DFT results

VMnInF6 (P312), neutral native manganese interstitial, pure-element reservoirs, 27-atom supercell by r²SCAN+rVV10 (remark: doubtful: it includes the strain energy of another functional's geometry) → energy of formation -0.06 eV
MgCaP2Se6, 2D slab by HSE06 → valence band maximum below the vacuum level 6.82 eV